Calculated properties

* Bi2WO6 [Cmc21], electrons: HSE06 + SOC Seebeck coefficient S at T = 900 K and doping concentration 1e+18 cm⁻³ -643 μV/K, Seebeck coefficient S at T = 900 K and doping concentration 1e+19 cm⁻³ -445 μV/K, Seebeck coefficient S at T = 900 K and doping concentration 1e+20 cm⁻³ -249 μV/K, Seebeck coefficient S at T = 900 K and doping concentration 1e+21 cm⁻³ -86 μV/K
* Nb₃O₆Zr [No. 148]: DFT-r2SCAN u_rms,∥c(Zr, 298 K) 0.058 angstrom, root-mean-square displacement of zirconium perpendicular to the c axis at 298 K 0.058 angstrom, u_rms,∥c(Nb, 298 K) 0.053 angstrom, root-mean-square displacement of niobium perpendicular to the c axis at 298 K 0.056 angstrom, u_rms,∥c(O, 298 K) 0.075 angstrom, root-mean-square displacement of oxygen perpendicular to the c axis at 298 K 0.075 angstrom
* GeS (germanium(II) sulfide) [No. 11], electrons as charge carriers: r²SCAN + SOC (remark: The undoped crystal's own electrons and holes change the coefficient by 10 μV/K or more up to 10¹⁹ per cm³ at 600 K and up to 10¹⁹ at 900 K, and the second set's often at heavier doping and lower temperature too. Those values hang on the gap, and on giving electrons and holes the same relaxation time. r2SCAN usually makes a gap too narrow. HSE06 gives these bands a gap of 0.47 eV) Seebeck coefficient S at T = 900 K and doping concentration 1e+18 cm⁻³ -22 μV/K, Seebeck coefficient S at T = 900 K and doping concentration 1e+19 cm⁻³ -143 μV/K, Seebeck coefficient S at T = 900 K and doping concentration 1e+20 cm⁻³ -128 μV/K
* ordered Hg₀.₅Zn₀.₅Se [No. 31], electrons as charge carriers: HSE06 + SOC Seebeck coefficient S at room temperature and doping concentration 1e+18 cm⁻³ -185 μV/K, Seebeck coefficient S at room temperature and doping concentration 1e+19 cm⁻³ -59 μV/K
* Cs₂I₆O₁₈Sn [No. 148]: DFT-r2SCAN α_e 3.89, stabilisation energy of the electron polaron 144 meV, electron polaron effective mass 2.6 m₀, valence-band Fröhlich constant 10.8, effective longitudinal optical phonon frequency 35 meV
* TbCoSi3 [I4mm], electrons: r²SCAN + SOC (remark: The undoped crystal's own electrons and holes change the coefficient by 10 μV/K or more up to 10²¹ per cm³ at 300 K, up to 10²¹ at 600 K and up to 10²¹ at 900 K, and the second set's often at heavier doping and lower temperature too. Those values, of which some even have their sign reversed, hang on the overlap, and on giving electrons and holes the same relaxation time) maximum PF/τ at room temperature 0.055 ×10¹⁰ W/(m K² s), maximum PF/τ at 600 K 0.20 ×10¹⁰ W/(m K² s), maximum PF/τ at 900 K 0.36 ×10¹⁰ W/(m K² s)
* Ge₃S₂Se [No. 11], T = 600 K: r²SCAN+rVV10 cubic anharmonic force as a percentage of the harmonic force at classical thermal displacements 27, four-phonon scattering as a percentage of all scattering of heat-carrying phonons 24, 100 × κ_C/(κ_P + κ_C) 20
* post-perovskite calcium tin oxide: DFT-r2SCAN average static dielectric constant 12.5, mean energy ⟨ħω⟩ of the polar phonon modes 71 meV, ⟨ħω_ph⟩ 43 meV; vs measured: CaSnO3 (Pnma): static permittivity = 14 (ceramic)